Computed values

| Crystal | Symmetry | Case | Theory | Remark | Result |
|---|---|---|---|---|---|
| Si3C | R3m | (11-20) surface, 6.6 Å film | PET-MAD-S 1.6 (machine-learned potential) | - | surface energy 1.0 J/m2 |
| WSSe | R3m | freestanding sheet, number of layers: 3 | HSE06@PBE | doubtful | electron affinity 3.0 eV |
| Mg2GeSiO6 | R3 | neutral point defect V_{Ge}, 40 atoms per supercell, pure elements as reference | DFT (PBEsol) | - | defect formation energy 10.8 eV |
| TaTiRu2 | Pmma | (100) surface, 8.8 Å film | DFT (PBE) | doubtful: it includes the strain energy of another functional's geometry | surface energy 2.1 J/m2 |